CuGa₂AsS₂ (space group I4̄m2, No. 119), nitrogen replacing sulfur (NS) | HSE (remark: further charges may be stable) | (1−/0) level relative to the valence band maximum 0.49 eV | (1−/0) level's depth below the conduction band minimum 0.67 eV
Mg₅Rh₂Ir (space group I4/mmm, No. 139) | r²SCAN | electric field gradient Vzz at Ir 12.0 ×10²¹ V/m² | Ir-site field-gradient asymmetry parameter 0.00 | Ir quadrupolar coupling constant CQ (absolute value) 237 MHz | highest pure quadrupole resonance frequency of iridium 119 MHz
MgGa2V3O8 (space group C2) | r²SCAN | atomic volume 10 Å³ per atom
La₂IrGa₁₀ (space group I4/mmm, No. 139) | r²SCAN | electric field gradient Vzz at Ir 5.39 ×10²¹ V/m² | Ir-site field-gradient asymmetry parameter 0.00